Computed values

Compound & System & Theory & Remark & Shortest adsorbate–surface C–Ru distance [Å] & Shortest adsorbate–surface Mo–Ru distance [Å] & Shortest adsorbate–surface N–Ru distance [Å] & Shortest adsorbate–surface H–Ru distance [Å] & Largest change in molybdenum-nitrogen bond length on adsorption [Å] & Largest change in carbon-nitrogen bond length on adsorption [Å] \\
\hline
Mo(NtBu)2(NMe2)2 adsorbed on bare Ru(0001) & 0.63 intact molecules per nm² & r2SCAN+rVV10 & partly dissociated, with a bond stretched by over 18% & 2.59 & 2.32 & 2.02 & 1.93 & 0.457 & 0.063 \\